Computed values

When YLu5Ru4Ni2 (I4/mmm, no. 139) (at 1.5 GPa) is calculated with SevenNet-0 (machine-learned potential), the volume per atom is 18 A^3/atom.